Calculated properties

interstitial O near the interface of SiO2 on 4H-SiC(11-20), 7.4 Å into the 4H-SiC from interface 2, bonded to 1 C + 2 Si at charge +2, bonded to 4 Si at charge -2
functional: hybrid DFT (HSE06)
remark: one site in one model; shallow levels aren't counted; its depth differs with its charge
stable charge state q at EF = EV (4H-SiC): 1 e
q(EF = EC), 4H-SiC: -2 e

alpha-Al₂O₃ (R3̄c, no. 167), calcium at the aluminum position adjacent to fluorine at the oxygen position (Ca_Al–F_O), -1 charge state, S = 1/2, symmetry close to C1
functional: r2SCAN on HSE06 geometries
remark: this charge is never the stable one
net unpaired spin on all aluminum atoms combined: 0.45 electrons
net unpaired spin on all calcium atoms combined: 0.12 electrons
net unpaired spin on all fluorine atoms combined: 0.13 electrons
net unpaired spin on all oxygen atoms combined: 0.30 electrons

amorphous gallium-zinc oxide (1:1 Ga:Zn), Ga atom (bonded to 4 O; 2.86 Å from the defect) at interstitial H (charge -1; as H on metal; nearest metals Zn at 1.6 Å, Zn at 1.8 Å, Ga at 2.9 Å, Zn at 3.2 Å and Zn at 3.3 Å)
functional: LAK on r2SCAN geometries
remark: such values missed their lab check; a learned potential made the glass; usually not the lowest form at this charge; the sign means little, as η is near 1
⁷¹Ga C_Q: -10.5 MHz

zinc-blende ZnSe (F-43m), Cl on Se's site next to interstitial H, in its lowest form at each charge
functional: DFT (r2SCAN)
remark: not checked against measurements
relaxation volume in charge state 0: 4.6 Å^3
(dE_f/dε_∥)_min over orientations, (001) biaxial strain, tension positive, q = 0: -46 meV/%
(dE_f/dε_∥)_max over orientations, (001) biaxial strain, tension positive, q = 0: 46 meV/%
strain sensitivity of the defect formation energy under [110] uniaxial tensile stress, signed minimum over orientations (q = 0): -23 meV/%
strain derivative of the defect formation energy for uniaxial stress along [110] (tensile strain positive), charge state 0, maximum over defect orientations: 52 meV/%

Ir-site P at the commensurate IrAl(110)/TaN(0001) heterointerface, with TaN in the WC structure type and Ta-terminated, 1 solute per 1.14 nm², 9:16 surface unit cell match, twist angle 5.9°, TaN strain -0.4% and -4.2%
functional: DFT (r2SCAN)
remark: this method missed its lab check; an idealized interface, with no sites tried inside the TaN; the host has moments that may be an artifact; the conductor would break within itself first
free-surface minus interface segregation energy per solute atom (Rice-Wang, negative = embrittling), with the solute on the IrAl fracture surface: -0.48 eV
areal change in work of separation caused by the solute (negative if embrittling), solute on the IrAl fracture surface: -0.07 J/m2

gaseous GeOCl2, name: dichlorooxogermanium
functional: binary-encounter-Bethe (BEB) theory on G0W0 levels//ωB97X-D3(BJ)
remark: not checked against measurements
Maxwellian electron-impact ionization rate coefficient at Te = 2 eV: 1.5e-16 m³/s
Maxwellian electron-impact ionization rate coefficient at Te = 3 eV: 1.6e-15 m³/s
Maxwellian electron-impact ionization rate coefficient at Te = 5 eV: 1.2e-14 m³/s
Maxwellian electron-impact ionization rate coefficient at Te = 10 eV: 7.1e-14 m³/s

cubic Y₂O₃ (Ia3̄, no. 206), aluminum at the yttrium position adjacent to calcium at the yttrium position (Al_Y–Ca_Y), charge 0, spin 1/2, on the Y site with 6 O at a mean 2.28 Å and the Y site with 6 O at a mean 2.28 Å, about C1 symmetry, nucleus: O with 2 Y at 2.22 to 2.28 Å and 1 Ca at 2.37 Å, with the most spin
functional: DD-PBE0 on HSE06 geometries
remark: a lower, rearranged state exists
isotropic ¹⁷O hyperfine constant A_iso: -42.5 MHz
electron–nuclear dipolar coupling constant T for ¹⁷O (A∥ = A_iso + 2T): -124 MHz
quadrupolar coupling constant χ of oxygen-17: -15.2 MHz
spin density integrated over the atom's Voronoi cell: 0.842 electrons

vacancy-compensated antipolar Pbca-Hf₀.₅Zr₀.₅O₂ (6.25 cation% Al, 6.25 cation% Gd, 3.12% of O sites vacant), zero external stress, random alloy modelled by one Hf₁₄Zr₁₄Al₂Gd₂O₆₂ SQS
functional: HSE06 on r2SCAN+rVV10 geometries
remark: not checked against measurements
relative energy with respect to the ferroelectric Pca2_1 phase: -10.5 meV per formula unit

Si₃N₄/GaN structure with polar interfaces, N atom (bonded to 3 Ga at 1.86 to 1.91 Å; 2.9 Å from the defect's centre; 1.0 Å into the GaN from the interface at the N face (000-1) of GaN) at an N vacancy (charge -1; 3.3 Å into the GaN from the interface at the N face (000-1) of GaN) in a stack
functional: HSE06 ΔSCF
remark: atoms' shifts narrowly missed their lab check; one small model of the interface
ΔEB(N 1s) with respect to the mean EB inside the GaN without the defect: -1.40 eV

ZnO, aluminum at the zinc position adjacent to sodium at the zinc position (Al_Zn–Na_Zn), charge 0, C1 symmetry, local vibrational mode: the 2nd highest of 7, mainly a stretch of O-Al
functional: HSE06 at r2SCAN's lattice
remark: its lab check passed, but had no case like this
mode frequency (harmonic): 695 cm⁻¹

In-Ga-Zn oxide (amorphous, 3:1:1 metal atomic ratio), O atom (bonded to 3 In; 3.78 Å from the defect) at interstitial H (charge -1; as H on metal; nearest metals In at 1.8 Å, In at 2.3 Å, In at 2.7 Å, In at 3.0 Å and Ga at 3.2 Å)
functional: HSE06 on r2SCAN geometries
remark: such values missed their lab check; a learned potential made the glass; usually not the lowest form at this charge
¹⁷O QCC (C_Q): 5.88 MHz

amorphous Ga-Zn oxide (Ga:Zn = 5:1), O atom (bonded to 3 Ga and 1 Zn; 3.23 Å from the defect) at interstitial H (charge +1; as a hydroxyl; nearest metals Ga at 2.3 Å, Ga at 2.8 Å, Ga at 2.9 Å, Zn at 2.9 Å and Ga at 3.1 Å)
functional: DFT (r2SCAN)
remark: not checked against measurements; a learned potential made the glass; without the cell's charged background, about 0.2 eV higher per unit of positive charge; with the core hole its sign may differ
O 1s XPS binding energy shift (initial-state approximation) referenced to the mean of all O sites in the defect-free film: 0.07 eV
ΔEB(O 1s, initial state) with respect to the same site in the defect-free cell: -0.05 eV

amorphous indium-zinc oxide (1:5 In:Zn), O atom (neighbours Zn at 1.93 Å (which has 4 O), Zn at 2.04 Å (4 O), Zn at 2.07 Å (4 O), In at 2.18 Å (5 O)), pristine structure from quench run 3
functional: LAK ΔSCF on r2SCAN geometries
remark: not checked against measurements; a learned potential made the glass
O 1s core-level shift (CLS) from the mean O binding energy in the pristine film: -0.40 eV

MeOH adsorbed on fluorinated bixbyite In2O3(111), with 10.1 F per nm², coverage 0.56 per nm², intact
functional: ωB97M-V//r2SCAN+rVV10
remark: not checked against measurements; one of several forms of this termination
energy of adsorption, negative when adsorption is favorable: -1.38 eV

reaction Ir(Me-amd)(CO)2* → Ir(Me-amd)(CO)* + CO* on Ir(111) precovered with 23.0 B per nm², 1.61 nm² cell, Me-amd: N,N'-dimethylacetamidinate
functional: optB88-vdW//rev-vdW-DF2
remark: the same calculation in rev-vdW-DF2 missed its lab check on clean surfaces' barriers; the layer has a lower arrangement that the search missed; the surface itself rearranges; the search may have missed a lower arrangement of the layer; the path may rise further; only an estimate, as no saddle converged
Ea,app (from the gas-phase reactant): -3.26 eV

aminated monoclinic HfO2(001), with 3.8 bridging NH2 and 3.8 bridging OH per nm², reaction N-H* + AlMe3 → N-AlMe2* + CH4 (first ligand exchange), A_cell = 1.06 nm²
functional: r2SCAN+rVV10
ε_HOMO of the starting slab relative to the vacuum level: -6.02 eV
lowest unoccupied orbital energy of the unreacted slab on the vacuum scale: -1.79 eV
change in the slab's outward dipole per supercell on going from the initial surface to the saddle point: -0.06 e Å

In-Ga-Zn oxide (amorphous, 3:2:1 metal atomic ratio), Ga atom (bonded to 4 O; to 5 O without the defect; 2.32 Å from the defect) at an O vacancy with one H 2.4 Å away (charge -1; as H on metal; the missing O was bonded to 1 In, 1 Ga and 2 Zn; the metals nearest to the vacant site are In at 1.7 Å, In at 1.9 Å, Ga at 2.5 Å, In at 2.5 Å and In at 3.4 Å)
functional: HSE06 on r2SCAN geometries
remark: such values missed their lab check; a learned potential made the glass; it may ionize in a larger cell; metals trap two of the electrons, and in HSE06 such forms are almost never as stable as charge +1
⁷¹Ga C_Q: -22.9 MHz

hexagonal La₂O₃ (P3̄m1, no. 164), iron at the lanthanum position (Fe_La), overall spin moment 7 μB when the defect charge is +2, 6 μB when it is +1
functional: hybrid DFT (HSE06)
remark: such values missed their lab check
lattice relaxation energy in charge state +1, starting from the relaxed structure of charge state +2: 1.25 eV

clean Mo(110), one impact of a neutral 75 eV Ar atom, perpendicular impact on a slab at 0 K, lateral offsets of 0.87 Å from an uppermost Mo and 0.84 Å from Mo lying 2.1 Å below the top, depth positive below the highest host atom
functional: r2SCAN molecular dynamics
remark: one trajectory, not a mean
potential energy change ΔV at 0.7 fs along the trajectory: -0.03 eV
potential energy change ΔV at 4.1 fs along the trajectory: -0.01 eV
potential energy change ΔV at 7.5 fs along the trajectory: 0.18 eV
potential energy change ΔV at 10.9 fs along the trajectory: 1.20 eV
potential energy change ΔV at 14.4 fs along the trajectory: 8.31 eV
potential energy change ΔV at 18.4 fs along the trajectory: 33.67 eV

P63mc ZnO containing 1.2×10²¹ cm⁻³ of Ce_Zn substitutional defects (2.78% of Zn sites), dopants neutral and periodically arranged, cell fixed at undoped r2SCAN, Wyckoff site symmetry m, no SOC
functional: TASK on r2SCAN geometries
remark: not checked against measurements; another form is close in energy, and other methods may prefer it
rigid-band Fermi level above the CBM of the pristine host at the same electron density: 1.139 eV
Fermi-level DOS of the undoped crystal in the rigid-band approximation (RBA) at the same electron density n: 2e+21 per eV per cm³

reaction Al(MeCp)(CH3)2* → Al(MeCp)(CH3)* + CH3* on Al-terminated D023-ZrAl3(110)
functional: RPBE//rev-vdW-DF2
remark: this method puts whole depositions too far uphill
ΔEr (each adsorbed species calculated separately): -0.35 eV

near-interface oxygen interstitial in a-HfO₂/ML-MoS₂, 0.1 Å into the monolayer MoS2 from interface 1, bonded to 1 S at charge 0, bonded to 1 H + 1 Hf at charge -2
functional: HSE06+D3(BJ)
remark: one site in one model; the defect moves or rebonds away from this site
total spin magnetization in charge state -2: 0.00 μ_B
shortest interatomic distance from the O atom to a bonded neighbour, H, charge state -2: 0.993 Å
q_IAO(O), charge state -2: -0.83 e

α-cristobalite SiO2(101) with 4.9 single silanols per nm², etch step (*O)3SiF + HF(g) + H2O(g) → (*O)2SiF2 + *OH + H2O(g) (HF breaking the Si-O back bond, with H2O as the proton's relay; biaxially strained by -2%), 1.57 nm² cell
functional: transition-state theory on RPBE//r2SCAN+rVV10
remark: r2SCAN+rVV10 missed its lab check on barriers
log10 of the rate constant in s⁻¹ for passage from the adsorbed state through the TS at 25 °C: -16.7
log10 of the rate constant in s⁻¹ for passage from the adsorbed state through the TS at 250 °C: -4.7
log10 of the rate constant in s⁻¹ for passage from the adsorbed state through the TS at 600 °C: 1.7

Ga₂O₃ (amorphous), O vacancy (charge +1)
functional: HSE06 on r2SCAN geometries
remark: not checked against measurements; a learned potential made the glass; such forms are almost never the stable ones; some sites may ionize in a larger cell; some sites aren't minima in HSE06
mean overall electron spin resonance rms line width due to In, Ga and H hyperfine structure across 36 sites: 110.8 mT
rms width of the whole ESR spectrum from In, Ga and H hyperfine splittings (smallest of 36 sites): 50.9 mT
rms width of the whole ESR spectrum from In, Ga and H hyperfine splittings (largest of 36 sites): 216.7 mT
SD (1σ) of the rms width of the whole EPR hyperfine pattern (In, Ga and H nuclei, 36 sites): 40.2 mT